Calculated properties

Formula	Space group	Case	experiment	Functional	Remark	Result
orthorhombic Si2TiZr	Pmn2_1, No. 31	-	-	PET-OMAD-S (machine-learned potential)	-	E_f -0.93 eV per atom
trigonal SeTeW	P-3m1, No. 164	sheet, 4 layers	-	r2SCAN+D3(BJ)	-	E_vac − E_VBM 4.24 eV
(001) monoclinic GeSiTi surface	C2/c, No. 15	10.8 Å film	-	DFT-PBEsol	-	DOS within ~0.2 eV of E_F 0.636 states/eV per atom
monoclinic C2Ge2Si3Ta	Pm, No. 6	neutral silicon antisite on the germanium site (SiGe) (2-fold site), 32-atom cell, from the pure elements	-	DFT-PBE	-	formation energy E_f 0.16 eV
hexagonal N6NbTa5	P-62m, No. 189	-	-	DFT-PBEsol	-	E_f -1.39 eV per atom
Al3BP4	P-43m	-	-	SevenNet-l3i5+D3(BJ) (machine-learned potential)	-	average volume per atom 17.2 Å³/atom
trigonal Ga3InTe4	P3m1, No. 156	arsenic-on-tellurium substitution (AsTe) (site 1 of 4), 6.25% As	-	PBEsol+D3(BJ)	-	theoretical HOMO-LUMO gap 0.000 eV
monoclinic CdF16HgMg6	C2/m, No. 12	-	-	DFT-PBE	doubtful: the cell isn't fully relaxed	E_f -3.00 eV per atom
(001) cubic Fe surface	Fm-3m, No. 225	13.6 Å film	Fe (Im-3m): mean surface energy 2.1 J/m² (generally measured just below the melting point)	DFT-PBE	doubtful: it includes the strain energy of another functional's geometry	surface formation energy 3.34 J/m²
orthorhombic GeSi3	Pmma, No. 51	neutral interstitial germanium (Ge_i), 32-atom cell, Si-rich	-	PET-OMAD-S (machine-learned potential)	doubtful: a label or description may not fit the structure that was computed	formation energy E_f 3.27 eV
(11-20) rhombohedral BrCu2P surface	R3m, No. 160	7.3 Å film	-	DFT-PBE	doubtful: the cells may differ in a second way, such as a distortion that only some of them made, so their differences needn't come from the stated change	surface formation energy -0.23 J/m²
BiSbTe3	-	neutral bismuth antisite on the tellurium site (BiTe) (next to 2 Bi and 1 Sb) in a sheet, 20-atom cell	-	PBE+D3(BJ)	doubtful	total spin moment per cell 0.050 Bohr magnetons; maximum atom-resolved spin moment 0.007 Bohr magnetons
(001) tetragonal MoO2 surface	-	8.0 Å film	-	revPBE	-	DOS within ~0.2 eV of E_F 0.590 states/eV per atom
monoclinic Al2In4S3Se3	Cm, No. 8	-	-	PBE+D3	doubtful	m_e* 0.39 mₑ
trigonal CdIn2O6Sn	P-3m1, No. 164	-	-	rev-vdW-DF2	-	theoretical HOMO-LUMO gap 0.000 eV
Sc2SeTe2	-	neutral tellurium vacancy (VTe) in a sheet, 35-atom cell	-	DFT-PBE	-	separation of the outermost nuclei along the surface normal 6.696 Å; mean radial displacement of the defect's first coordination shell (positive outward) 0.333 Å; displacement d_max of the most displaced host atom 0.333 Å
(10-10) rhombohedral NiPd surface	R-3m, No. 166	6.1 Å film	-	DFT-PBEsol	doubtful: it includes the strain energy of another functional's geometry	surface formation energy 2.03 J/m²
monoclinic S4Se2Te4W5	Cm, No. 8	antimony-on-tungsten substitution (SbW) (next to 3 S, 2 Se and 1 Te), 10% Sb	-	rev-vdW-DF2	doubtful: the moment doesn't fit the electron count, so bands are partly filled on this k-mesh	total spin moment per cell 0.831 Bohr magnetons; maximum atom-resolved spin moment 0.254 Bohr magnetons
(010) monoclinic HfO2 surface	-	7.8 Å film	bulk HfO2 (monoclinic, P21/c): band gap 5.7 eV	DFT-PBE	-	theoretical band gap 1.80 eV
cubic S2Sn	Fd-3m, No. 227	aluminum-on-tin substitution (AlSn), 12.5% Al	undoped S2Sn (CdI2 type, berndtite, P-3m1): band gap 2.2 eV	DFT-PBE	doubtful: the moment doesn't fit the electron count, so bands are partly filled on this k-mesh	theoretical maximum bandgap in the neighbourhood of the Fermi energy 0.929 eV; theoretical HOMO-LUMO gap 0.000 eV
tetragonal As3GaIn2	I-4m2, No. 119	phosphorus-on-arsenic substitution (PAs) (next to 2 Ga and 2 In), 1 in 15	-	PET-OMAD-S+D3(BJ) (machine-learned potential)	-	substitution energy -0.09 eV
B1 LaSe	-	neutral interstitial carbon (C_i), 32-atom cell	-	PBE+D3	-	DOS within ~0.4 eV of E_F 0.516 states/eV per atom
orthorhombic BrCs3I2	Cmmm, No. 65	-	-	DFT-PBEsol	-	unit cell dimension a 6.295 Å; unit-cell parameter b 18.72 Å; c-axis lattice parameter 4.431 Å; crystal density 4.657 g/cc; nearest-neighbor distance averaged over all atoms 3.779 Å; shortest interatomic distance d_min 3.723 Å
brucite-type FeH2O2	-	sheet, 3 layers	-	rev-vdW-DF2	doubtful	energy of cleavage 0.54 J/m²
tetragonal CGeSi6	P-42m, No. 111	-	-	PET-MAD-S 1.6 (machine-learned potential)	-	mixing enthalpy with respect to P-4m2 GeSi3 and P-4m2 CSi3 56.31 meV per atom
tetragonal Al4CuRh	I422, No. 97	zinc-on-aluminum substitution (ZnAl), 1 in 16	-	DFT-PBEsol	-	DOS within ~0.4 eV of E_F 0.420 states/eV per atom
Pb2SeTe	Pmc21	(110) surface, 12.7 Å film	-	DFT-PBE	doubtful: it includes the strain energy of another functional's geometry	surface formation energy 0.07 J/m²
trigonal HfS2Se2Sn	P3m1, No. 156	indium-on-tin substitution (InSn), 1 in 4	-	rev-vdW-DF2	-	unit cell dimension a 3.713 Å; c-axis lattice parameter 12.26 Å; ⟨d⟩ from the doped site to its 6 NNs 2.735 Å; per-atom volume change ΔV/V_0 -0.089 %
orthorhombic Ga2InSb3	Imm2, No. 44	-	-	DFT-PBEsol	without LO-TO splitting	top zone-centre optical mode 214 1/cm
alpha-OSn	P4/nmm, No. 129	under -0.75% of biaxial strain in the (001) plane	-	DFT (LDA)	-	DOS within ~0.4 eV of E_F 0.047 states/eV per atom
(100) tetragonal Cd2Te3Zn surface	I-4m2, No. 119	4.6 Å film	-	PBE+D3	-	electron affinity (EA) 3.16 eV
monoclinic Al2As5In3	Cm, No. 8	phosphorus-on-arsenic substitution (PAs) (site 2 of 5), 1 in 15	-	TPSS	-	theoretical maximum bandgap in the neighbourhood of the Fermi energy 0.688 eV; theoretical HOMO-LUMO gap 0.688 eV